crystal; symmetry; functional; shear modulus [GPa]; Young's modulus [GPa]
In2 Rh2 Th1; Cmc21; r²SCAN; 33; 90